Within PBEsol, Sn₂Zr₆O (space group P4/mnc, no. 128) is found to have a magnetization M of 0.00 μB per atom. HgGeTeO₆ (space group P312, no. 149) was studied in HSE06, where its magnetization M equals 0.00 μB per atom. Within r2SCANh, InGa7O12 (space group P-1) is found to have a magnetization M of 0.00 μB per atom. Within r2SCAN, GaNaTe₂ (space group I4/mcm, no. 140) is found to have a magnetization M of 0.00 μB per atom. In₅Mg₆Sr₃ (space group Immm, no. 71) was studied in r2SCAN, where its magnetization M equals 0.00 μB per atom. MoZn₃N₄ (space group Pmn2₁, no. 31) was studied in r2SCAN+rVV10, where its magnetization M equals 0.00 μB per atom. Within r2SCAN, MnNiCa₃O₆ (space group R3̄c, no. 167) is found to have a magnetization M of 0.00 μB per atom. Sc₄Ba₃O₉ (space group R3̄m, no. 166) was studied in PBE0, where its magnetization M equals 0.00 μB per atom. Within r2SCAN+D4, TiTeS (space group P3m1, no. 156) is found to have a magnetization M of 0.00 μB per atom. Bi₂OF₄ (space group C2/c, no. 15) was studied in r2SCAN+rVV10, where its magnetization M equals 0.00 μB per atom. HgNaBr₃ (space group Pnma, no. 62) was studied in r2SCAN+rVV10, where its magnetization M equals 0.00 μB per atom. Within r2SCAN, Zn₂AuZr (space group Cmcm, no. 63) is found to have a magnetization M of 0.00 μB per atom. Within r2SCAN+rVV10, Cd₂P₂Se₆ (space group R3̄, no. 148) is found to have a magnetization M of 0.00 μB per atom. baddeleyite-type ScOF was studied in r2SCAN, where its magnetization M equals 0.00 μB per atom. La3TiO (space group Pm-3m) was studied in r2SCAN+rVV10, where its magnetization M equals 0.00 μB per atom. ZnAlSbTe (space group Pmm2) was studied in HSE06, where its magnetization M equals 0.00 μB per atom. Within r2SCAN+rVV10, La₃BaTe₄ (space group Cmmm, no. 65) is found to have a magnetization M of 0.00 μB per atom. La7Pb3O2 (space group Cmmm) was studied in r2SCAN, where its magnetization M equals 0.00 μB per atom. Within r2SCAN, Fe5Pd (space group P4/mmm) (remark: the magnetic order is undecided) is found to have a magnetization M of 2.41 μB per atom. Within r2SCAN+rVV10, Na2AsTe3 (space group P21/c) is found to have a magnetization M of 0.00 μB per atom. SnHgAg₂TeSe₃ (space group Cm, no. 8) was studied in r2SCAN+rVV10, where its magnetization M equals 0.00 μB per atom. Within r2SCAN, Sc₃AsTe₃ (space group P2₁/m, no. 11) is found to have a magnetization M of 0.00 μB per atom. PdMg₄Y (space group Cmcm, no. 63) was studied in r2SCAN, where its magnetization M equals 0.00 μB per atom. SbO₅P (space group C2/c, no. 15) was studied in HSE06, where its magnetization M equals 0.00 μB per atom. AlCu₂ (space group Cmcm, no. 63) was studied in r2SCAN, where its magnetization M equals 0.00 μB per atom. Within HSE06, CdMg₂Se₂S (space group Cmc2₁, no. 36) is found to have a magnetization M of 0.00 μB per atom. GaBa₂GeN (space group P2₁/m, no. 11) was studied in r2SCAN, where its magnetization M equals 0.00 μB per atom. CuPS₃ (space group P4₂/mnm, no. 136) was studied in r2SCAN, where its magnetization M equals 0.00 μB per atom. TiNiTeO₆ (space group P312, no. 149) was studied in r2SCAN+U, where its magnetization M equals 0.00 μB per atom. Hg₂MgSe₃ (space group Imm2, no. 44) was studied in HSE06, where its magnetization M equals 0.00 μB per atom. RbCd4P3 (space group R-3m) was studied in r2SCAN+rVV10, where its magnetization M equals 0.00 μB per atom. Rh₂ZnO₄ (space group Fd3̄m, no. 227) was studied in r2SCAN, where its magnetization M equals 0.00 μB per atom.